Calculated properties

- Lu₂Co₁₇B₃ (R3̄m, No. 166): DFT-PBE maximum spin magnetic moment on a single atom 1.680 μB
- body-centered cubic Na: DFT-PBEsol K0 8 GPa; vs expt.: bulk modulus 6.3 GPa (293 K)
- ordered Na₀.₅Li₀.₅VSe₂ (P2/m, No. 10), under uniaxial strain of -0.75% in the [001] direction: DFT-PBEsol maximum distance from V to its first-shell neighbors 2.602 Å, mean transverse normal strain 0.212 %
- ordered BiSbTe₁.₅Se₁.₅, free-standing 2D crystal, isotropic in-plane strain of +1.6%: DFT-PBE total energy per atom referenced to zero strain 3.014 meV per atom, average in-plane stress (tensile positive) 1.034 N/m
- oldhamite (CaS), strained +6.75% in shear between [110] and [001]: B3PW91 calculated minimum direct band gap 4.968 eV; vs expt.: unstrained CaS (Fm-3m): smallest direct gap 5.3 eV
- TaPt₃Se₈ (P2/m, No. 10): DFT (LDA) calculated E_gap 0.00 eV
- Fe3PtNi3 (R3m), +2.4% biaxial strain in the (0001) plane: EAM (force field) total energy per atom referenced to zero strain 11.55 meV per atom, average in-plane stress (tensile positive) 6.151 GPa
- RbBiZr2O6 (P4/mmm): DFT-PBE mean atomic volume 14.5 Å³/atom
- In₂YAlN₄ (I4̄2m, No. 121): PET-MAD-S 1.6 (machine-learned potential) elastic stiffness coefficient c44 86.18 GPa, ν_VRH 0.339, longitudinal sound velocity vl (polycrystalline) 6.079 km s⁻¹, S-wave velocity of the polycrystalline material 3.004 km s⁻¹, θD from elastic constants 409.9 K
- Pb4SSeTe2 (C2/m), -1.5% uniaxial strain along [100]: DFT (LDA) mean atomic volume 29.2 Å³/atom
- WV3O8 (C2/m): MACE-MPA-0 (machine-learned potential) mean atomic volume 11.1 Å³/atom
- CuNiAs₂O₇ (P2₁, No. 4): PBE+U net magnetic moment μ 0.09 μB per atom
- ordered PbZr₀.₅Hf₀.₅O₃ (P4mm, No. 99), keeping the Pb₂ZrTiO₆ lattice: DFT-HSE06 calculated E_gap 3.26 eV
- ordered ZnS₀.₅Se₀.₅ (P3m1, No. 156), +1% biaxial strain parallel to (0001): SevenNet-0 (machine-learned potential) mean atomic volume 22.2 Å³/atom
- wurtzite ZnS (P63mc): HSE03 calculated minimum direct band gap 3.323 eV; vs expt.: band gap 3.91 eV (2H, 2 K, gap at Gamma)
- W₂MoO₉ (Cmmm, No. 65), under uniaxial strain of +1% in the [010] direction: DFT-PBE mean atomic volume 15.5 Å³/atom